DFT results

Pt3Ga5Si [C2/c] by r2SCAN → volume 17 Å³ per atom
ZrTiCoIr [F-43m] by r2SCAN → states at the Fermi level 0.60 per eV per atom
KPbCuCl6 [C2] by r2SCAN+rVV10 → electron density of states mass 5.7 m_e, effective density of conduction states at 300 K 3.4e+20 per cm³, distance to the next conduction band of its spin 0.33 eV, hole mass 16 m_e, hole density of states mass 12 m_e, effective density of valence states at 300 K 1.1e+21 per cm³
K4Cr3Cl10 [I4/mmm] by r2SCAN+U+rVV10 → electrons per atom (filled shells, K 3p) 6.0, band centre from the Fermi level (filled shells, K 3p) -14.46 eV, electrons per atom (filled shells, Cr 3d) 4.6, band centre from the Fermi level (filled shells, Cr 3d) -2.71 eV, electrons per atom (filled shells, Cl 3p) 5.6, band centre from the Fermi level (filled shells, Cl 3p) -4.49 eV
C6H10Cl4CuN8 [P21/c] by HSE06 → sizes of the largest moments within atomic spheres (Cu) 0.69 μB
6H-Ba4Ta2O9 [P63/m] by r2SCAN → field gradient Vzz (Ta) 16.6 ×10²¹ V/m², field gradient's asymmetry (Ta) 0.00, quadrupole coupling size (Ta) 1272 MHz, highest NQR line (Ta) 273 MHz
FeNiIr [Imm2] by r2SCAN → volume 12 Å³ per atom
DyFe2Ge2 [I4/mmm] by r2SCAN → nearest neighbours (Fe–Ge) 2.45 Å, nearest neighbours (Dy–Ge) 3.03 Å
Rb2NaCdF6 [Fm-3m] by r2SCAN → volume 16 Å³ per atom
ZnCoSi2O6 [C2/c] by r2SCAN+U → largest spin moment within a sphere 2.62 μB
Sc3Ir2Ag [P4/mmm] by r2SCAN → wavelength (dip in reflectance) 400 nm, reflectance (dip in reflectance) 32 %
Sc3ZrPt12 [P4/mmm] by r2SCAN → field gradient Vzz (Zr) -0.39 ×10²¹ V/m², field gradient's asymmetry (Zr) 0.00, quadrupole coupling size (Zr) 1.66 MHz, highest NQR line (Zr) 0.498 MHz